Computed values

Crystal	Theory	Remark	Result
C diffusing along the Σ11 (113)[1-10] STGB of fcc Ir	DFT (r2SCAN)	this method missed its lab check	interstitial C Em ∥ [1-10] 0.98 eV; interstitial C Em ∥ [33-2] 1.10 eV
C diffusion along the Σ7 (0001) twist grain boundary in hcp Ru	RPBE	the same calculation in r2SCAN missed its lab check	interstitial C Em ∥ [3-1-20] 1.77 eV; interstitial C Em ∥ [-15-40] 1.77 eV